DFT results

Experimentally, Ga0.5In0.5As (alloy, F-43m) has a band gap of 0.72 eV (polycrystal, 300 K, direct, n = 5e16 to 2.5e18 cm-3, photoconductivity). mTASK gives CuPt-ordered InGaAs2 a calculated direct band gap of 0.575 eV.
PBEsol predicts that PbHgSn2Se4 (lead mercury tin selenide) (space group C2/m) has a density ρ of 7.690 g/cm³, an average nearest-neighbour interatomic distance of 2.898 angstrom, a unit-cell parameter a of 13.78 angstrom, a lattice constant b of 4.180 angstrom, a unit-cell edge length c of 7.285 angstrom and a cell angle beta (conventional cell) of 98.46 deg.
PBEsol predicts that MgMn6Se5Te2 (space group R3m) (on the lattice of MgZn6Se5Te2) has a magnetization M of 2.02 μB per atom.
HSE06 predicts that the Li-Pd-Ga compound Li2PdGa (space group F-43m) has a calculated VBM–CBM gap of 0.00 eV.
r2SCAN+D3(BJ)-ATM gives ScCd2BiO6 (scandium cadmium bismuth oxide) (space group R3) a formation energy of -1.85 eV per atom.
r2SCAN gives Ga2AlN3 (gallium aluminum nitride) (space group Imm2) (+1% biaxial strain in the (001) plane) a volume of 11.2 Å³ per atom.
r2SCAN+rVV10 gives MnMoF6 (manganese molybdenum fluoride) (space group R-3) a magnetization M of 0.88 μB per atom.
r2SCAN gives KGa2F7 (potassium gallium fluoride) (space group Cmmm) (on the lattice of KSc2F7) an ε(0) of 50.2.
LAK gives Ti2Ag (space group I4/mmm) a calculated VBM–CBM gap of 0.00 eV.
rVV10 gives Ga3Al3TeSe2S3 (space group P31m) (-2% biaxial strain in the (0001) plane) (remark: without LO-TO splitting) a top zone-centre optical mode of 413 cm-1.
PET-OMat-S (machine-learned potential) predicts that AgCd2InS4 (silver cadmium indium sulfide) (space group I-42m) (-3% biaxial strain in the (001) plane) (remark: without LO-TO splitting) has a top zone-centre optical mode of 300 cm-1.
MACE-MPA-0 (machine-learned potential) gives the Sc-Cu-Zn compound Sc3Cu2Zn (space group P4/mmm) a formation energy of -0.31 eV per atom.
r2SCAN gives AgHg2AlTe4 (silver mercury aluminum telluride) (space group I-42m) a calculated direct band gap of 0.508 eV.
PBEsol+SOC predicts that the V-Re compound VRe (space group Pm-3m) has a DOS within ~0.2 eV of EF of 0.469 states/eV per atom and an average vF of 5.051 10⁵ m/s.
PET-OMAD-S (machine-learned potential) gives YRu6P4 (yttrium ruthenium phosphide) (space group P-6m2) (remark: without LO-TO splitting) a top zone-centre optical mode of 414 cm-1.
MS1 predicts that BeHF (space group I212121) (-2% biaxial strain in the (100) plane) has a calculated VBM–CBM gap of 7.19 eV.
HSE06 gives SrSnV2O8 (strontium tin vanadium oxide) (space group P-3m1) (-3% biaxial strain in the (11-20) plane) a calculated direct band gap of 4.996 eV.
HSE06 predicts that Ta2Si3C5 (space group P3m1) has a formation energy of 0.01 eV per atom.
r2SCAN+rVV10 predicts that Co2SbAsS2 (space group P21) has a volume of 15.3 Å³ per atom.
HSE06+D3 predicts that BiTeF (space group P3m1) (+1.6% uniaxial strain along [11-20], other dimensions held) (remark: doubtful: a control may not isolate what it is meant to, or may not be quite as described) has a lowest q = 0 optical phonon frequency ν_opt (minus sign if imaginary) of 65.77 cm-1.
r2SCAN gives CsAgPo (space group P4/nmm) (+1% biaxial strain in the (001) plane) (remark: without LO-TO splitting) a top zone-centre optical mode of 84 cm-1.
PBEsol predicts that the Pt-Cu compound PtCu3 (space group P63/mmc) has a volume of 12.4 Å³ per atom.
LDA gives Ba4C3F (space group Pm-3m) a volume of 22.6 Å³ per atom.
PET-OMat-S (machine-learned potential) gives the Mn-Pt-Cu compound MnPtCu2 (space group I4/mmm) (+1.5% uniaxial strain along [110]) an elastic strain energy of 1.469 meV atom⁻¹ and a uniaxial stress σ (positive in tension) of 2.316 GPa.
LDA predicts that Na2ScPS4 (space group P2/m) has a calculated direct band gap of 1.472 eV.
r2SCAN predicts that Sn2Ge3C (space group P3m1) has a volume of 22.5 Å³ per atom.
PBEsol predicts that Al3GaSi2O10 (space group Pnn2) has a formation energy of -2.82 eV per atom.
BEEF-vdW gives KLaTi2O6 (space group Imm2) a lowest q = 0 optical phonon frequency ν_opt (minus sign if imaginary) of -141.7 cm-1.
r2SCAN gives Cs2AgRhCl6 (cesium silver rhodium chloride) (space group P-3m1) (+1% biaxial strain in the (10-10) plane) a lowest q = 0 optical phonon frequency ν_opt (minus sign if imaginary) of 39.99 cm-1, an average ε∞ of 3.091 and an orientationally averaged refractive index in the long-wavelength limit of 1.758.
GW (G0W0@r2SCAN) gives Au2SiS3 (space group Cc) a calculated direct band gap of 3.146 eV.
r2SCAN gives KTlTeSe4 (space group Cm) (+2.4% biaxial strain in the (001) plane, other dimensions held) an elastic strain energy of 5.279 meV atom⁻¹ and an avg. in-plane stress (+ = tension) of 1.062 GPa.
r2SCAN predicts that Hf2S (hafnium sulfide) (space group P63/mmc) has a lowest q = 0 optical phonon frequency ν_opt (minus sign if imaginary) of 78.99 cm-1.